Computed values

BaPb₂TeSe₂ (space group #164) | r2SCAN+rVV10 | bulk modulus B: 46 GPa